Computed values

HfTi3 (P4/mmm) / PBEsol (remark: doubtful) / resistivity at 300 K: 45.6 μΩ cm
TaNbSi3C5 (P3m1), at 3 GPa / r2SCAN / resistivity at 300 K: 168.6 μΩ cm
AlCuMg (I4mm), at the lattice parameters of MgZnAl / PBEsol / resistivity at 300 K: 10.4 μΩ cm
molybdenum, +0.8% equibiaxial strain in (111) / r2SCAN / resistivity at 300 K: 5.6 μΩ cm [lab value: unstrained Mo (bcc, Im-3m): resistivity 5 μΩ cm (298 K)]
BaGa$_2$Pt (R$\bar{3}$m) / PBEsol / resistivity at 300 K: 59.1 μΩ cm
Al$_2$GaGe$_2$IrSc$_3$ (Amm2) / PBEsol / resistivity at 300 K: 38.9 μΩ cm
Al$_3$BaMg (I$\bar{4}$m2) / r2SCAN / resistivity at 300 K: 23.2 μΩ cm
AlAsNi$_5$ (P4/mmm) / r2SCAN / resistivity at 300 K: 11.7 μΩ cm
CaCuIrLa (P3m1) / r2SCAN / resistivity at 300 K: 35.2 μΩ cm
GeNi$_2$Zn$_2$ (P$\bar{3}$m1) / PBEsol / resistivity at 300 K: 9.0 μΩ cm
bcc vanadium metal, +0.75% strain applied along the [111] axis / PBEsol / resistivity at 300 K: 24.5 μΩ cm [lab value: unstrained V (bcc, Im-3m): resistivity 20 μΩ cm (300 K)]
AgInMgPt (F$\bar{4}$3m) / r2SCAN / resistivity at 300 K: 7.5 μΩ cm
ScAuZnAl (F-43m) / PBEsol (remark: doubtful: two programs disagree under PBEsol) / resistivity at 300 K: 21.6 μΩ cm
CuScSi (P$\bar{6}$2m) / PBEsol / resistivity at 300 K: 26.2 μΩ cm
SbSc$_2$Te (R$\bar{3}$m) / PBEsol / resistivity at 300 K: 23.7 μΩ cm
B$_2$GeMo$_4$Sn (P$\bar{6}$m2) / PBEsol / resistivity at 300 K: 28.0 μΩ cm
TiW$_3$ (Cmcm) / PBEsol / resistivity at 300 K: 9.4 μΩ cm
AlAu$_5$Cd (P4/mmm) / r2SCAN / resistivity at 300 K: 9.1 μΩ cm
HfVW (P4/nmm) / PBEsol / resistivity at 300 K: 39.3 μΩ cm
GaTaV$_2$ (P4/mmm) / r2SCAN / resistivity at 300 K: 31.3 μΩ cm
Ca2Cu3Sb (R-3m) / PBEsol / resistivity at 300 K: 26.8 μΩ cm
Nb$_5$Zr (Cmmm) / r2SCAN (remark: doubtful) / resistivity at 300 K: 56.1 μΩ cm
cubic ReO3 (Pm-3m), +1.5% uniaxial strain along [111] / r2SCAN / resistivity at 300 K: 6.1 μΩ cm [lab value: unstrained ReO3 (Pm-3m): resistivity 10 μΩ cm (300 K)]
V3SnC2 (P63/mmc) / r2SCAN / resistivity at 300 K: 40.5 μΩ cm